Computed values

Compound  Symmetry  Theory  Result
Rb2SnO2S  Cmcm  r2SCAN  conduction-band density-of-states effective mass 0.39 mₑ; effective density of states for electrons at T = 300 K 6.2e+18 cm⁻³; E_CB2 − E_CB1 2.28 eV; effective mass of a hole (m*h) 2.5 mₑ; effective hole mass for density of states calculations 3.6 mₑ; 300 K effective density of valence-band states NV 1.7e+20 cm⁻³
trigonal C6H18Cl2N18NiO4  P3  r2SCAN+rVV10  conduction-band density-of-states effective mass 20 mₑ; effective density of states for electrons at T = 300 K 2.3e+21 cm⁻³; separation between the lowest conduction band and the next one of the same spin 0.00 eV; exchange splitting between the conduction band minima of the two spin channels 0.94 eV; effective hole mass for density of states calculations 16 mₑ; 300 K effective density of valence-band states NV 1.7e+21 cm⁻³
AlRuO4  P21/c  r2SCAN  conduction-band density-of-states effective mass 9.4 mₑ; effective density of states for electrons at T = 300 K 7.3e+20 cm⁻³; separation between the lowest conduction band and the next one of the same spin 0.00 eV; effective mass of a hole (m*h) 3.0 mₑ; effective hole mass for density of states calculations 9.2 mₑ; 300 K effective density of valence-band states NV 7e+20 cm⁻³
TlCuF5  C2/c  r2SCAN  conduction-band density-of-states effective mass 14 mₑ; effective density of states for electrons at T = 300 K 1.2e+21 cm⁻³; separation between the lowest conduction band and the next one of the same spin 0.00 eV; effective mass of a hole (m*h) 5.1 mₑ; effective hole mass for density of states calculations 9.5 mₑ; 300 K effective density of valence-band states NV 7.4e+20 cm⁻³
triclinic Pm3AgO6  P-1  r2SCAN  conduction-band density-of-states effective mass 2.1 mₑ; effective density of states for electrons at T = 300 K 7.5e+19 cm⁻³; E_CB2 − E_CB1 3.96 eV; effective mass of a hole (m*h) 2.4 mₑ; effective hole mass for density of states calculations 11 mₑ; 300 K effective density of valence-band states NV 8.5e+20 cm⁻³
orthorhombic Ba2Sc2O5  Pnma  r2SCAN  conduction-band density-of-states effective mass 0.72 mₑ; effective density of states for electrons at T = 300 K 1.5e+19 cm⁻³; E_CB2 − E_CB1 0.17 eV; effective mass of a hole (m*h) 1.3 mₑ; effective hole mass for density of states calculations 2.1 mₑ; 300 K effective density of valence-band states NV 7.6e+19 cm⁻³
trigonal LiEuNiF6  P-31c  r2SCAN+U  conduction-band density-of-states effective mass 32 mₑ; effective density of states for electrons at T = 300 K 4.6e+21 cm⁻³; separation between the lowest conduction band and the next one of the same spin 0.00 eV; effective mass of a hole (m*h) 14 mₑ; effective hole mass for density of states calculations 14 mₑ; 300 K effective density of valence-band states NV 1.4e+21 cm⁻³
rhombohedral AgSbS3  R-3  r2SCAN+rVV10  conduction-band density-of-states effective mass 0.15 mₑ; effective density of states for electrons at T = 300 K 1.5e+18 cm⁻³; E_CB2 − E_CB1 0.57 eV; effective mass of a hole (m*h) 0.84 mₑ; effective hole mass for density of states calculations 3.7 mₑ; 300 K effective density of valence-band states NV 1.8e+20 cm⁻³
rhombohedral Tl2YInBr6  R3  r2SCAN+rVV10  conduction-band density-of-states effective mass 4.6 mₑ; effective density of states for electrons at T = 300 K 2.5e+20 cm⁻³; E_CB2 − E_CB1 0.51 eV; effective mass of a hole (m*h) 1.5 mₑ; effective hole mass for density of states calculations 1.8 mₑ; 300 K effective density of valence-band states NV 6.2e+19 cm⁻³
monoclinic (C10H10N2I)(PF6)  C2/m  r2SCAN+rVV10  conduction-band density-of-states effective mass 6.9 mₑ; effective density of states for electrons at T = 300 K 4.5e+20 cm⁻³; E_CB2 − E_CB1 0.12 eV; effective mass of a hole (m*h) 1.8 mₑ; effective hole mass for density of states calculations 3.5 mₑ; 300 K effective density of valence-band states NV 1.7e+20 cm⁻³
monoclinic Sc2I2Cl  C2/m  r2SCAN+rVV10  conduction-band density-of-states effective mass 3.5 mₑ; effective density of states for electrons at T = 300 K 1.7e+20 cm⁻³; E_CB2 − E_CB1 0.15 eV; effective mass of a hole (m*h) 2.8 mₑ; effective hole mass for density of states calculations 2.7 mₑ; 300 K effective density of valence-band states NV 1.1e+20 cm⁻³
Rb3AsS4  I-43m  r2SCAN+rVV10  conduction-band density-of-states effective mass 0.85 mₑ; effective density of states for electrons at T = 300 K 2e+19 cm⁻³; E_CB2 − E_CB1 2.21 eV; effective mass of a hole (m*h) 2.4 mₑ; effective hole mass for density of states calculations 4.4 mₑ; 300 K effective density of valence-band states NV 2.3e+20 cm⁻³